Computed values

zircon-type ScVO<sub>4</sub> (110) (I4<sub>1</sub>/amd, tetragonal), film 4.8 angstroms in thickness by vdW-DF3-opt2 => electron affinity 5.14 eV